PBEsol run on SnGeBi4Te8, sheet, +2% uniaxial strain along a shortest lattice vector finished: CBM depth below vacuum = 4.46 eV
PBEsol run on CsCl-type LiAu in Pm-3m finished: average DOS within approximately ±0.2 eV of the Fermi level = 0.251 states/eV per atom
PBEsol run on monoclinic Ag3Cu3Sn2 in Pm, (001) in-plane biaxial strain of +1.5% finished: cell parameter a = 5.147 Å, unit cell dimension b = 4.586 Å, length of lattice vector c = 5.544 Å, density = 9.543 g/cm3, avg. NN distance rNN = 2.729 Å, shortest center-to-vertex distance in the Sn coordination polyhedron = 2.717 Å
PBEsol run on LiScAs2O7 in C2, -2.4% uniaxial strain along [100] finished: maximum first-shell Li–neighbour separation r_max = 2.166 Å, mean transverse strain ε_trans = 0.614 %
PBE run on PtS2 (platinum disulphide), 2D slab finished: theoretical minimum direct energy gap = 1.889 eV
PET-OMat-S (machine-learned potential) run on monoclinic Ru2IrNiSi8 in P2/m (remark: without LO-TO splitting) finished: top zone-centre optical mode = 374 cm⁻¹
rSCAN run on orthorhombic Cd4SSe2Te in Pmm2, [010] axis strained uniaxially by +2% finished: theoretical band-gap energy = 0.90 eV
RPBE run on tetragonal CsAu4Se3 in P4/mmm (remark: doubtful: it includes the strain energy of another functional's geometry) finished: enthalpy of formation = 0.03 eV/atom
PBE run on Li6In5Al in P3m1 finished: average DOS within approximately ±0.4 eV of the Fermi level = 0.191 states/eV per atom
PBE run on tetragonal ordered Ge0.9Si0.1 in I-4m2, shear strain of +3.38% between the [001] and [110] directions finished: elastic strain energy = 4.678 meV/atom, shear component of the stress tensor = 1.868 GPa
PBEsol run on orthorhombic KLaSn2O6 in Amm2, (010) in-plane biaxial strain of -2% finished: electron effective mass m* = 0.19 m_0
GFN1-xTB (tight binding) run on trigonal GeSi5 in P3m1, [0001] axis strained uniaxially by +2% finished: directionally averaged hole effective mass (harmonic mean) = 0.288 m_0, elastic strain energy = 3.710 meV/atom, axial stress under uniaxial loading (tensile positive) = 2.652 GPa
AM05 run on tetragonal CsYCdN2 in P-4m2 finished: electron effective mass m* = 0.24 m_0
r2SCAN run on NiAs-type SnCu in P63/mmc, [0001] axis strained uniaxially by -0.5% (remark: without LO-TO splitting) finished: top zone-centre optical mode = 237 cm⁻¹
MACE-MPA-0 (machine-learned potential) run on Ga3PSb2 in I-4m2 finished: single-crystal elastic constant C44 = 42.88 GPa
SevenNet-0+D3(BJ) (machine-learned potential) run on orthorhombic CaCO3 (calcium carbonate) in Pnma, +2.4% biaxial strain parallel to (001), zero out-of-plane strain finished: elastic strain energy = 7.493 meV/atom, mean in-plane stress σ∥ (positive = tensile) = 3.782 GPa